Calculated properties

With r2SCAN, we obtain for the (30-31) surface of Zr3Al (P63/mmc) a surface energy per unit area of 1.83 J/m^2. Calculations on CaCu7Mn4AlGe3Se16 (P1) with HSE06 yield a formation energy from the elements of -0.68 eV per atom. With r2SCAN, we obtain for Zr3C2Sb (P63/mmc) a K_0 of 163 GPa. Calculations on Zn3Ge2Te6 (0001) (P3m1) with r2SCAN+rVV10 yield a surface energy per unit area of 0.22 J/m^2. Calculations on RbTaNb12O33 (Pmmm) with HSE06 yield a computed band-gap energy of 3.20 eV. With r2SCAN, we obtain for Na3BiO3 (100) (I-43m) an ionization potential (IP) of 4.46 eV. Calculations on PrNb3O9 (Pna21) with r2SCAN yield a modulus of rigidity of 89 GPa and a modulus of elasticity in tension of 228 GPa. With r2SCAN+rVV10, we obtain for Pd2Cd3 (Immm) a formation energy from the elements of -0.38 eV per atom. Calculations on CaSc4Al6O16 (C2/m) with r2SCAN yield a modulus of rigidity of 79 GPa and a modulus of elasticity in tension of 203 GPa. With r2SCAN, we obtain for Ti7CuAl4 (Pm) a theoretical density of 4.35 g/cm^3, an energy above the lowest-energy combination of other phases of 73 meV/atom, a crystal binding energy relative to isolated atoms of 4.54 eV per atom and a density of states at the Fermi energy of 0.60 per eV per atom. With r2SCAN, we obtain for sillenite-type Bi12GeO20 a magnetic moment per atom of 0.00 μ_B/atom. With r2SCAN, we obtain for CaSn3F12 (P-1) a volume per atom of 16.5 Å³/atom.